compound & case & functional & remark & mean length of the bonds involved in the stretch [angstrom] & Cartesian harmonic force constant k coupling the two atoms along their bond [eV/Å²] \\
\hline
α-cristobalite SiO2(101) surface with 4.9 single silanol groups per nm² & band of the O-H stretch of OH bonded to La (2 modes per cell) at the reacting site before the step La-O-H* + Hf(NMe2)4 → La-O-Hf(NMe2)3* + HNMe2 (earlier: LaCp3 binds at O-H and loses Cp as CpH, then H2O replaces the grafted group's Cp with OH, releasing CpH (twice)), A_cell = 1.6 nm² & r2SCAN+rVV10 & other bonds also changed, which the equation doesn't show & 0.958 & 51.4 \\